[PBEsol] Mg₃Pd₁₂Ga [P4/mmm, No. 123], Co-on-Pd substitution (Co_Pd) (site 4 of 5), 1 of 24 replaced: electronic DOS in a window of about ±0.4 eV centered on the Fermi energy = 0.844 states/eV per atom, spin polarization ratio near the Fermi energy = -11.77 %, net spin magnetic moment per cell = 3.014 μB, largest single-site spin moment (m_max) = 1.988 μB